At the DFT-PBEsol level, the (110) surface of Al4GaFe5 (No. 123) (6.0-Å-thick slab) shows a surface energy of 2.23 J/m². At the HISS level, the (11-20) surface of CsRbZn2P2 (P-3m1) (4.1 Å film) (remark: doubtful: it includes the strain energy of another functional's geometry) shows a surface energy of 0.34 J/m². At the SOGGA level, the (110) surface of UCo (I213) (8.8 Å film) (remark: doubtful: it includes the strain energy of another functional's geometry) shows a surface energy of 2.43 J/m². At the DFT-r2SCAN level, the (001) surface of CdPb2S3 (No. 63) (5.8-Å-thick slab) shows a surface energy of 0.15 J/m². At the PET-OMat-S+D3(BJ) (machine-learned potential) level, the (010) surface of Al2FeLiO6 (No. 12) (16.8-Å-thick slab) (remark: not the ground state) shows a surface energy of 1.66 J/m². At the DFT-PBEsol level, the (001) surface of Pt8Ge (I4/mmm) (5.9 Å film) shows a surface energy of 2.01 J/m². According to MACE-MPA-0 (machine-learned potential), the (100) surface of Cu4Pt2Co (No. 71) (5.3-Å-thick slab) has a surface energy of 1.67 J/m². According to DFT-HSE06, the (010) surface of V2NiS4 (No. 12) (7.9-Å-thick slab) (remark: doubtful: it includes the strain energy of another functional's geometry) has a surface energy of 0.66 J/m².